Calculated properties

GaAl2N3 [P-3m1, no. 164] by r2SCAN → unit-cell parameter a 2.898 angstrom, unit cell dimension c 7.107 angstrom, ρ 5.322 g cm⁻³, average nearest-neighbor distance 2.039 angstrom, shortest nearest-neighbor distance 2.027 angstrom